Task: estimate the mBJ result for Al₄B₄N₄AsP₃ (space group No. 187).
Answer: me* 0.16 m_e